{"compound": "free pair of neutral carbon and zirconium atoms", "system": "most stable electronic state found within the spin-unrestricted approach", "method": "scalar-relativistic r2SCAN", "net number of unpaired spins (0.4 Å apart)": 2, "net number of unpaired spins (0.45 Å apart)": 2, "net number of unpaired spins (0.7 Å apart)": 2, "net number of unpaired spins (0.8 Å apart)": 2, "net number of unpaired spins (0.9 Å apart)": 2, "net number of unpaired spins (1 Å apart)": 2}
{"compound": "free pair of neutral niobium and cadmium atoms", "system": "most stable electronic state found within the spin-unrestricted approach", "method": "scalar-relativistic PBE0", "remark": "unlike r2SCAN's", "net number of unpaired spins (0.3 Å apart)": 3, "net number of unpaired spins (0.8 Å apart)": 3, "net number of unpaired spins (0.9 Å apart)": 5}
{"compound": "an isolated pair of neutral B and Mn atoms", "system": "lowest electronic state found, spin-unrestricted", "method": "scalar-relativistic Hartree-Fock", "remark": "unlike r2SCAN's", "net number of unpaired spins (1.2 Å apart)": 4, "net number of unpaired spins (1.3 Å apart)": 4, "net number of unpaired spins (1.4 Å apart)": 4}
{"compound": "free pair of neutral indium and thallium atoms", "system": "most stable electronic state found within the spin-unrestricted approach", "method": "scalar-relativistic r2SCAN", "net number of unpaired spins (0.4 Å apart)": 2, "net number of unpaired spins (0.45 Å apart)": 0.00, "net number of unpaired spins (0.5 Å apart)": 0.00, "net number of unpaired spins (0.6 Å apart)": 2, "net number of unpaired spins (0.7 Å apart)": 0.00, "net number of unpaired spins (0.8 Å apart)": 0.00}
{"compound": "free pair of neutral potassium and cadmium atoms", "system": "most stable electronic state found within the spin-unrestricted approach", "method": "scalar-relativistic ωB97M-V", "remark": "unlike r2SCAN's", "net number of unpaired spins (0.45 Å apart)": 3}
{"compound": "single gas-phase pair of neutral Ni atoms", "system": "most stable electronic state found within the spin-unrestricted approach", "method": "scalar-relativistic ωB97M-V", "remark": "unlike r2SCAN's", "net number of unpaired spins (0.5 Å apart)": 0.00, "net number of unpaired spins (1.2 Å apart)": 0.00, "net number of unpaired spins (1.3 Å apart)": 0.00}
{"compound": "free pair of neutral technetium and tin atoms", "system": "most stable electronic state found within the spin-unrestricted approach", "method": "scalar-relativistic ωB97M-V", "remark": "unlike r2SCAN's", "net number of unpaired spins (1.5 Å apart)": 1, "net number of unpaired spins (1.6 Å apart)": 1}
{"compound": "free pair of neutral yttrium and cadmium atoms", "system": "most stable electronic state found within the spin-unrestricted approach", "method": "scalar-relativistic CCSD(T)", "remark": "unlike r2SCAN's", "net number of unpaired spins (0.6 Å apart)": 3, "net number of unpaired spins (0.8 Å apart)": 1, "net number of unpaired spins (0.9 Å apart)": 1, "net number of unpaired spins (1 Å apart)": 1, "net number of unpaired spins (2.6 Å apart)": 1}